First-principles data

| Formula | System | Functional | Remark | Result |
|---|---|---|---|---|
| near-interface oxygen vacancy at SiO2/4H-SiC(11-20) | d = 4.0 Å from interface 2 into a-SiO2, local coordination 2 × Si | HSE06 | one site in one model; a metastable level; not converged with the cell's size; this method missed its lab check | (+1/0) charge transition level above the a-SiO2 VBM 2.55 eV; (+1/0) charge transition level below the CBM of amorphous SiO2 4.92 eV |
| SiO2/GaN(1-100) interface with a nearby nitrogen vacancy | 3.4 Å inside the GaN layer from interface no. 2, 4-fold Ga coordination | HSE06 | one site in one model; a metastable level; this method missed its lab check | (+2/+1) charge transition level above the a-SiO2 VBM 1.76 eV; (+2/+1) charge transition level below the CBM of amorphous SiO2 5.71 eV |